First-principles data

We ran hybrid DFT (HSE06) on Ga on Ta's site in Aurivillius-phase SrBi2Ta2O9 (Cmc21) (with the pure elements as reservoirs) (remark: a hybrid suits this metal reservoir poorly; not checked against measurements) and found that its formation energy (EF = Eg/2) is 6.14 eV, its q minimizing the formation energy E_f(q) at EF = Eg/2 above the VBM is -2 e, its defect formation energy ΔHD,q (q = +2, EF = EV) is 6.14 eV, its defect formation energy ΔHD,q (q = +1, EF = EV) is 6.75 eV, its defect formation energy ΔHD,q (q = 0, EF = EV) is 7.79 eV and its defect formation energy ΔHD,q (q = -2, EF = EV) is 9.89 eV.